First-principles data

EAM (force field) gives rhombohedral Co4Ag3 in R-3m a lowest optical phonon at the zone centre (negative if imaginary) of 44.44 cm⁻¹. SevenNet-l3i5 (machine-learned potential) predicts that rhombohedral Mg3Hg2Se5 in R3m has a bulk modulus of 43 GPa. BEEF-vdW predicts that hexagonal Ga2GeN in P6_3/mmc (at 12 GPa) has a density of states within about 0.2 eV of the Fermi level of 0.326 states/eV per atom. DFT-PBEsol gives cubic MoNi3 in Pm-3n a bulk modulus of 253 GPa. hybrid DFT (HSE06) predicts that Co6NiTa2V2 in P3m1 (-3% biaxial strain in the (0001) plane) has a calculated band gap of 0.00 eV. RPA@r²SCAN gives trigonal KInBiH in P3m1 a formation energy of -0.26 eV/atom. AM05 predicts that ScPtAu2 in P4/mmm has a density of states within about 0.2 eV of the Fermi level of 0.787 states/eV per atom and a mean Fermi velocity of 3.349 10⁵ m/s. DFT (r2SCAN) gives trigonal Y9Al3SO2 in P-3m1 a formation energy of -1.30 eV/atom. BEEF-vdW gives LN-type zinc metastannate (-0.75% biaxial strain in the (11-20) plane) a volume of 11.8 Å³/atom. hybrid DFT (HSE06) gives trigonal lithium hexafluorosilicate in P321 (on the lattice of Li2GeF6) an electron effective mass of 0.65 m_e. rMS-RPBEl gives monoclinic SiSSe in P2_1/c (+1% uniaxial strain along [001]) an electron effective mass of 0.78 m_e. DFT-PBEsol gives LaAgTiO4 in P4/nmm (at 3 GPa) a hole mass (harmonic mean over directions) of 1.193 m_e. DFT (LDA) predicts that tetragonal PdNi2Al in P4/mmm has a magnetic moment of 0.07 μB/atom. hybrid DFT (HSE06) gives monoclinic Al4SiO8 in C2/m (-3.6% biaxial strain in the (001) plane) a volume of 9.0 Å³/atom. DFT (r2SCAN) predicts that InGaB2Sb4 in P1 has a formation energy of 0.27 eV/atom. DFT-PBEsol gives orthorhombic Mo3Au5 in Cmmm (on the lattice of Cr3Au5) a magnetic moment of 0.13 μB/atom. CHGNet 0.3.0 (machine-learned potential) gives monoclinic Ge3Si in P2_1/m (-1% biaxial strain in the (001) plane) an energy relative to the unstrained cell of 0.872 meV/atom and a mean in-plane stress, positive in tension of -0.608 GPa. DFT-PBEsol gives hexagonal SrRh6Sn3As in P-6m2 (+6.75% shear strain between [11-20] and [1-100]) a density of states within about 0.4 eV of the Fermi level of 0.451 states/eV per atom, an energy relative to the unstrained cell of 15.45 meV/atom and a shear stress of 4.171 GPa. DD-PBE0 gives triclinic C20H17N3O3 in P1 (at 1.5 GPa) a calculated band gap of 5.21 eV. DFT (r2SCAN) predicts that tetragonal Hf3Mo2C3N2 in I4/mmm (remark: without LO-TO splitting) has a highest zone-center phonon of 669 cm-1. rev-vdW-DF2 gives monoclinic CH3Cl in P2_1/c (at 2 GPa) a volume of 10.4 Å³/atom. DFT-PBEsol gives hexagonal Pt2In in P6_3/mmc a volume of 16.6 Å³/atom. DFT (LDA) gives monoclinic PdNi2BiIn6 in Pm (remark: doubtful: it includes the strain energy of another functional's geometry) a formation energy of -0.06 eV/atom. r²SCAN-L predicts that cubic perovskite potassium tantalate has a calculated band gap of 2.33 eV. Experiment gives it a band gap of 3.5 eV (perovskite). r²SCANh gives rhombohedral BaPbPCl in R3m a calculated smallest direct gap of 2.041 eV. DFT (r2SCAN) gives MnPt15 in Pm-3m a volume of 15.5 Å³/atom. DFT-PBEsol predicts that Fe2PtNi9 in P4/mmm has a volume of 11.0 Å³/atom. DFT (r2SCAN) gives hexagonal Ba5As3 in P6_3/mcm (+3% biaxial strain in the (0001) plane) a strain normal to the (0001) plane of -3.202 %. rSCAN gives Ag3PSe4 in P-43m a formation energy of -0.09 eV/atom. DFT-PBEsol gives tetragonal Co6SnTeSe in I4mm (spins ferromagnetic) a volume of 13.7 Å³/atom. PET-MAD-S 1.6 (machine-learned potential) gives Pb5GeSe3S3 in P4/mmm a volume of 27.2 Å³/atom. DFT (LDA) predicts that hexagonal NbFeAs in P-62m (remark: not the ground state) has an elastic constant C13 of 200.1 GPa, an elastic constant C33 of 338.4 GPa, an elastic constant C44 of 110.6 GPa, a largest spin moment on one atom of 0.372 μB, a magnetocrystalline anisotropy (positive for an easy axis) of -0.011 meV/atom and a magnetocrystalline anisotropy per volume (positive for an easy axis) of -0.132 MJ/m³.